Compound; Space group; System; Theory; Computed Eg [eV]; observed
SrAg4Zn; P-6m2; +2% biaxial strain in the (0001) plane; optB88-vdW; 0.0; -
C18H10Cl2; P-1; at 3 GPa; HISS; 1.7; -
tetragonal GaPd5Zr; #123; -1% [001] uniaxial strain; hybrid DFT (HSE06); 0.0; -
rhombohedral COTe; #160; -1% [11-20] uniaxial strain; rVV10; 2.4; -
orthorhombic C10H4F2O2Te; #62; -; HSE06+D3; 3.7; -
monoclinic MgCs2I4; #11; -; RS-DDH; 5.7; -
tetragonal Cu4SrP3; #123; -; LDA (VWN); 0.0; -
orthorhombic VNb2TaN4; #25; (001) plane strained biaxially by +1%; r²SCAN+rVV10; 0.0; -
tetragonal Zn2NbGe; #123; -; WC; 0.0; -
antiperovskite SnCa3O; #221; +1.5% [111] uniaxial strain; hybrid DFT (HSE06); 0.5; -
L10 NiMn; P4/mmm; on the lattice of RuMn; PBEsol+SOC; 0.0; unstrained NiMn (L1_0, P4/mmm): band gap 0 eV (a metal, no gap)
orthorhombic YSeCl; #59; -; DD-r²SCANH; 3.9; -